First-principles data

Crystal	Space group	Theory	Result
LiScUS4	Imma	r2SCAN meta-GGA	Js 0.14 T; degree of spin polarisation at the Fermi energy 100 %
GdZn3	Cmcm	r2SCAN meta-GGA	Js 1.20 T; degree of spin polarisation at the Fermi energy -34 %
K3Li2HgF8	P-3m1	r2SCAN meta-GGA	Js 0.053 T; degree of spin polarisation at the Fermi energy -100 %
CsCeFeSe3	Cmcm	r2SCAN+rVV10	Js 0.19 T; degree of spin polarisation at the Fermi energy -100 %
Y5In3S	P63/mcm	r2SCAN meta-GGA	Js 0.042 T; degree of spin polarisation at the Fermi energy -28 %
Ca2MgIr3	P63/mmc	r2SCAN meta-GGA	Js 0.052 T; degree of spin polarisation at the Fermi energy -44 %
CsBaNiCl6	I-4m2	r2SCAN+U+rVV10	Js 0.051 T; degree of spin polarisation at the Fermi energy 100 %
La2Zn3Ge	Fmmm	r2SCAN meta-GGA	Js 0.071 T; degree of spin polarisation at the Fermi energy 34 %
BaCu(CO3)F2	P63/m	r2SCAN meta-GGA	Js 0.12 T
Ti4Cu2N	Fd-3m	r2SCAN meta-GGA	Js 0.29 T; degree of spin polarisation at the Fermi energy -1 %
CrBrCl2	C2/m	r2SCAN+U+rVV10	Js 0.37 T
Ni7Cu4Zn	P-1	r2SCAN meta-GGA	Js 0.28 T; degree of spin polarisation at the Fermi energy -59 %
TlGd(PO4)2	I-4m2	r2SCAN meta-GGA	Js 0.56 T
NbMo6Cr	Amm2	r2SCAN meta-GGA	Js 0.065 T; degree of spin polarisation at the Fermi energy -9 %
VRuRhGa	P4mm	r2SCAN meta-GGA	Js 0.25 T; degree of spin polarisation at the Fermi energy 84 %
FeNi4Rh	P6/mmm	r2SCAN meta-GGA	Js 1.16 T; degree of spin polarisation at the Fermi energy -69 %
LaFe2Ni3	P6/mmm	r2SCAN meta-GGA	Js 0.93 T; degree of spin polarisation at the Fermi energy -21 %
V3SBr6Cl	Cm	r2SCAN+U+rVV10	Js 0.26 T
Co2Ni5Cu	Immm	r2SCAN meta-GGA	Js 0.96 T; degree of spin polarisation at the Fermi energy -66 %
CaCo6Sb4	P-6m2	r2SCAN meta-GGA	Js 0.42 T; degree of spin polarisation at the Fermi energy -14 %
Zr5Cu4Al	P4/mmm	r2SCAN meta-GGA	Js 0.15 T; degree of spin polarisation at the Fermi energy -2 %
Ti3CoAu	Cmcm	r2SCAN meta-GGA	Js 0.20 T; degree of spin polarisation at the Fermi energy 25 %
NaNpH2Cl8	P-1	r2SCAN+rVV10	Js 0.078 T
CaEu2UO6	P21/c	r2SCAN meta-GGA	Js 1.10 T; degree of spin polarisation at the Fermi energy 100 %